First-principles data

* one F atom on a free-standing trigonal prismatic (1H) WS2 monolayer with one top-plane S atom removed: transition-state theory on r²SCAN+rVV10 (remark: not checked against measurements; bonds of the sheet break open; the atom probably desorbs more easily than it passes; rough, by a factor of ten or more; no tunnelling) log10 of the rate of crossing the barrier through the sheet in s⁻¹ (from where it lands from above, 25 °C) -91.5, log10 of the prefactor for crossing the barrier through the sheet in s⁻¹ (from where it lands from above, 25 °C) 12.6, log10 of the rate of crossing the barrier through the sheet in s⁻¹ (from where it lands from above, 400 °C) -33.5, log10 of the prefactor for crossing the barrier through the sheet in s⁻¹ (from where it lands from above, 400 °C) 12.6
* one Ne atom on free-standing monolayer 1H-MoS2 with two neighbouring S vacancies in the upper face: transition-state theory on HSE06-D3(BJ) on r²SCAN+rVV10 geometries (remark: not checked against measurements; bonds of the sheet break open; new bonds form within the sheet; rough, by a factor of ten or more; no tunnelling) log10 of the rate of crossing the barrier through the sheet in s⁻¹ (per opening, from the gas at 1 bar, 25 °C) -117.8, log10 of the rate of crossing the barrier through the sheet in s⁻¹ (per opening, from the gas at 1 bar, 400 °C) -48.7
* one Ar atom on free-standing monolayer 1H-MoS2 with a vacancy of one Mo and three of its S neighbours (cut from the upper face): transition-state theory on r²SCAN+rVV10 (remark: not checked against measurements; the defect has reconstructed, with an atom moved to another site; rough, by a factor of ten or more; no tunnelling) log10 of the rate of crossing the barrier through the sheet in s⁻¹ (per opening, from the gas at 1 bar, 25 °C) -62.5, log10 of the prefactor for crossing the barrier through the sheet in s⁻¹ (per opening, from the gas at 1 bar, 25 °C) 5.8, log10 of the rate of crossing the barrier through the sheet in s⁻¹ (per opening, from the gas at 1 bar, 400 °C) -24.2, log10 of the prefactor for crossing the barrier through the sheet in s⁻¹ (per opening, from the gas at 1 bar, 400 °C) 6.0
* one N atom on free-standing monolayer 1H-MoS2 with two S vacancies, one in each face and as close as they can be: transition-state theory on r²SCAN+rVV10 (remark: not checked against measurements; bonds of the sheet break open; only between two bound sites, not for getting free; leaving the opening costs more; rough, by a factor of ten or more; no tunnelling) log10 of the rate of crossing the barrier through the sheet in s⁻¹ (from where it lands, 25 °C) 8.1, log10 of the prefactor for crossing the barrier through the sheet in s⁻¹ (from where it lands, 25 °C) 13.2, log10 of the rate of crossing the barrier through the sheet in s⁻¹ (from where it lands, 400 °C) 10.9, log10 of the prefactor for crossing the barrier through the sheet in s⁻¹ (from where it lands, 400 °C) 13.1